Computed values

Compound & Symmetry & System & Method & Result \\
\hline
zirconium chloride ZrCl$_2$ & P6$_3$/mmc, No. 194 & - & a calculation of masses (PBEsol's bands fitted to HSE06's, with spin-orbit coupling) & assured complexity factor of the holes in HSE06 3.6; assured density-of-states mass of the holes in HSE06 1.50 mₑ \\
chalcopyrite ZnSiAs$_2$ & I-42d, No. 122 & carriers: holes & a calculation of masses (PBEsol's bands fitted to HSE06's, with spin-orbit coupling) & assured complexity factor of the holes in HSE06 0.9; least vertical distance from the holes' band to the next, near its edge, in HSE06 0.06 eV \\